Computed values

In the lab, SiC (cubic, F-43m) shows an ionisation energy of 7 eV (photoemission threshold). Within DFT (r2SCAN), the (112̄0) face of 8H-silicon carbide (P6₃mc) is found to have an ionisation energy of 5.64 eV.
The (001) face of ReRuOs (Cmcm) was studied in DFT (r2SCAN), where its surface energy per unit area equals 2.85 J/m².
cesium dichloroiodide (CsICl₂) (P6₃/mmc) was studied in the Bethe-Salpeter equation (on r2SCAN's bands), where its lowest singlet exciton binding energy from the Bethe–Salpeter equation equals 1.905 eV, its E(S_1) − E(T_1) equals 572.9 meV, its oscillator strength f of the lowest-energy bright exciton, maximized over light polarization equals 0.2 per nm³, its total oscillator strength of the first bright excitonic transition equals 0.17 per nm³, its energy difference ΔE between the first non-dark singlet state and the lowest singlet state equals 1209 meV and its E(first bright exciton) − E(S_1) equals 1209 meV.
Ni₃Zn₂Ga (P3̄m1) was studied in r2SCAN, from the Fermi surface, where its ⟨ω_p⟩ equals 6.49 eV.
Within r2SCAN+rVV10, GaAlTe₅ (Cm) is found to have a crystal density of 5.40 g/cc, an energy above the convex hull of competing phases of 5 meV atom⁻¹ and a cohesive energy of the solid of 3.09 eV per atom.
Within HSE06, of the electrons alone, at long wavelengths, Ca₂RuC₆ (R3̄m) is found to have a birefringence magnitude of 0.407 and an optical index n of 2.401.
The (116) face of Li₂Zr₃Pt₂AuIn₃ (I4̄m2) was studied in DFT (r2SCAN), where its surface energy per unit area equals 1.66 J/m².
CsBa₅Ta₄Nb₂O₁₈ (P6̄m2) was studied in r2SCAN, for the best-conducting or the mean polarisation (remark: above a zero of ε1 at 0.58 eV that is too damped to count), where its lowest plasmon resonance energy (max-conductivity or avg. polarization) equals 13.25 eV.
As measured, GaSb (F-43m) has a refractive index of 3.74 (zincblende). Within HSE06, on the structure from r2SCAN+rVV10, of the electrons alone, at long wavelengths, zinc-blende GaSb (F-43m) is found to have a Δn (HSE06) of 0.000 and a n (HSE06) of 3.703.
Within Boltzmann equation in PET-MAD, on a structure that the potential relaxed and DFT didn't, Zn4PdAu2O8 (Pmmm) (temperature: 300) is found to have a relative weight of the Wigner coherence term in κ_lat at 300 K (BTE with an ML interatomic potential) of 2.10 %, a MLIP-BTE ratio of four-phonon to total scattering for heat-conducting modes at T = 300 K of 16.6 %, a phonon mean free path at which the normalized cumulative κ_L reaches 0.5 (BTE with an MLFF, T = 300 K) of 34.4 nm, a BTE-calculated a-axis lattice thermal conductivity κ_L at T = 300 K using a machine learning potential (MLP) of 18.15 W m⁻¹ K⁻¹, a BTE-calculated LTC along the b axis at 300 K using a machine-learning force field (MLFF) of 5.19 W m⁻¹ K⁻¹ and a phonon thermal conductivity along the c axis at 300 K from the BTE with an ML potential of 6.50 W m⁻¹ K⁻¹.
Within AMSET without the carriers' screening of phonons (r2SCAN's bands fitted to HSE06's, with spin-orbit coupling), BiTe2 (C2/m) (temperature: 600, bands: hse06, carriers: electrons, doping: 19) is found to have a fraction of electron scattering due to polar phonons in the pure crystal at 600 K of 92 %, a 1/τ_POP (electrons, pure crystal, 600 K) of 69.0 per ps, an AMSET n-type conductivity at 600 K for n = 10¹⁹ cm⁻³ of 188 S/cm and an AMSET thermopower at n = 10¹⁹ cm⁻³ and T = 600 K of -209 uV/K.
Within hybrid DFT (HSE06), Ca₂AlVO₆ (P2₁/c) is found to have a calculated minimum direct energy gap of 3.05 eV.
BaCu₂O₄ (Pnma) was studied in r2SCAN+U, where its G equals 26 GPa and its Young's modulus E equals 68 GPa.
GdFeNi₄ (P6/mmm) was studied in DFT (r2SCAN), where its magnetic moment equals 0.47 μB per atom.
Within DFT (r2SCAN), the (101̄2) face of ordered In₀.₈₇₅Ga₀.₁₂₅Se (P6₃mc) is found to have a surface energy per unit area of 0.45 J/m².
SrAl₄C₂N₂ (P4₂/m) (wavelength: 405, thickness: 400, diameter: 20, bias: 0.8, gap: HSE06, bands: semilocal) was studied in a photodiode's simulation (drift-diffusion, with HSE06's gap and AMSET on r2SCAN's bands), where its photodetector bandwidth equals 16.90 GHz, its QE (λ = 405 nm) equals 33 %, its bandwidth-efficiency product equals 5.53 GHz and its J_sat equals 5254.2 A/cm².